{"formula": "CoLi₅O₂Se", "sg": "P4/mmm, #123", "xc": "MS-PBEl", "electron effective mass [electron masses]": 0.45}
{"formula": "BeCdHgSe3", "sg": "P3m1", "xc": "MACE-MPA-0 (machine-learned potential)", "volume [Å³ per atom]": 25.8}